Calculated properties

Calculations on an O atom (bonded to 1 In, 2 Ga and 1 Zn; 3.07 Å from the defect) at interstitial H (charge -1; as a hydroxyl; nearest metals Zn at 2.5 Å, In at 2.7 Å, In at 2.9 Å, Zn at 3.0 Å and In at 3.4 Å) in reduced-density amorphous InGaZnO$_4$ (ρ = 5.24 g cm⁻³) with r2SCAN (remark: such values missed their lab check; a learned potential made the glass; the structure isn't a minimum in HSE06; it may ionize in a larger cell; metals trap two of the electrons, and in HSE06 such forms are almost never as stable as charge +1; the sign means little, as η is near 1) yield a C_Q (e²qQ/h) of ¹⁷O of 2.95 MHz and a quadrupolar asymmetry parameter η$_Q$ of 0.96.